Simulation summary

Q: What does r2SCAN meta-GGA give for the (010) surface of Fe2Zr3Si4 (C2/m) (5.8 Å film)?
A: The work function is 4.29 eV.

Q: What does HLE16 give for tetragonal Cd2 S4 Sn1 (I4̄) (remark: doubtful)?
A: The hole mass (harmonic mean over directions) is 0.900 m_e.

Q: What does HSE06 hybrid DFT give for a neutral copper antisite on the palladium site (Cu_Pd) in tetragonal Al2 Cu1 Pd1 (P4/mmm) (32-atom cell)?
A: The density of states within about 0.4 eV of the Fermi level is 0.171 states/eV per atom.

Task: estimate the HSE06 hybrid DFT result for a (100) film of FePt2Ni (about 9 Å thick, with Ru for the outermost Fe).
Answer: net moment 1.21 μB/atom

Task: estimate the r2SCAN meta-GGA result for a (100)-oriented monoclinic Ba1 Cu1 Ir1 surface (C2/m) (5.3 Å film).
Answer: surface energy 0.62 J/m2

Q: What does HSE06+D3(BJ) give for a neutral Zr vacancy in CuZrI6 (C2) (32-atom cell)?
A: The calculated gap between filled and empty levels is 0.021 eV, the net spin moment of the cell is 2 μB and the largest spin moment on one atom is 0.368 μB.

Task: estimate the DFT (PBEsol) result for tetragonal Pt1 Ta2 (I4/mmm).
Answer: volume 16.6 Å³/atom

Q: What does DFT-LDA give for tantalum on the platinum site (Ta_Pt) in cubic N2 Pt1 (Pa3̄) (1 in 8) (remark: doubtful: it includes the strain energy of another functional's geometry)?
A: The substitution energy is 0.07 eV.

Task: estimate the DFT-LDA result for a (010)-oriented monoclinic Au4 Ga2 Y3 surface (C2/m) (9.0 Å film).
Answer: work function 4.27 eV

Q: What does MS-PBEl give for a neutral oxygen self-interstitial (Oᵢ) in rhombohedral Al2 Hf3 O12 Sr3 (R3) (40-atom cell, from the pure elements) (remark: doubtful: it includes the strain energy of another functional's geometry)?
A: The defect formation energy is 0.14 eV.

Task: estimate the DFT-LDA result for AgFeI4 (I-4) (remark: not the ground state; doubtful: the moment doesn't fit the electron count, so bands are partly filled on this k-mesh).
Answer: largest spin moment on one atom 3.342 μB

Q: What does MACE-MPA-0 (machine-learned potential) give for a (100)-oriented monoclinic Hf2 N2 O1 surface (C2/m) (4.4 Å film)?
A: The surface energy is 1.82 J/m2.

Q: What does DFT (PBEsol) give for a (110)-oriented tetragonal Au1 Fe2 Pt1 surface (P4/mmm) (5.7 Å film)?
A: The mean distance to the nearest neighbour is 2.623 Å, the distance between the film's outermost nuclei is 3.962 Å and the shortest distance between two atoms is 2.560 Å.

Task: estimate the DFT (PBEsol) result for Y6PtZn5 (Cmmm).
Answer: elastic Debye temperature 273.9 K

Task: estimate the r2SCAN meta-GGA result for platinum on the niobium site (Pt_Nb) in delta′-NbN (P6₃/mmc) (1 in 18).
Answer: substitution energy 5.40 eV

Q: What does vdW-DF-cx give for PdNiCu (I4mm)?
A: The net moment is 0.21 μB/atom.

Q: What does PET-OMAD-S (machine-learned potential) give for a neutral barium vacancy (V_Ba) in EuGe2-type BaSi₂ (27-atom cell, Ba-rich)?
A: The defect formation energy is 2.40 eV.

Task: estimate the HSE06 hybrid DFT result for a (101̄0)-oriented hexagonal Al3 Nb2 Ru1 surface (P6₃/mmc) (8.9 Å film).
Answer: calculated band gap 0.00 eV

Q: What does HSE06 hybrid DFT give for the (010) surface of Cs2K2OsO4 (C2/m) (12.8 Å film)?
A: The largest spin moment on one atom is 0.977 μB.

Task: estimate the r2SCAN meta-GGA result for monoclinic As2 Nb1 Se2 Ta1 (C2/c).
Answer: density 8.485 g/cm³, mean distance to the nearest neighbour 2.638 Å, lattice constant a 6.278 Å, lattice constant b 12.27 Å, lattice constant c 6.276 Å and β of the conventional cell 109.6 °

Q: What does MACE-MPA-0 (machine-learned potential) give for triclinic C7 N1 Nb2 Ti8 (P1) (close pair)?
A: The interaction energy of the pair (negative for attraction) is -0.026 eV.

Task: estimate the r2SCAN meta-GGA result for tetragonal Ag3 Ba1 In1 (I4mm).
Answer: density of states within about 0.2 eV of the Fermi level 0.442 states/eV per atom

Q: What does HSE06 hybrid DFT give for a (110)-oriented triclinic Cs1 S2 Se1 Ti1 surface (P1̄) (13.7 Å film)?
A: The calculated smallest direct gap is 1.156 eV.

Q: What does OFR2 give for titanium on the niobium site (Ti_Nb) (site 1 of 3) in tetragonal Mo1 Nb5 (P4/mmm) (1 in 20) (remark: doubtful: it includes the strain energy of another functional's geometry)?
A: The substitution energy is 0.21 eV.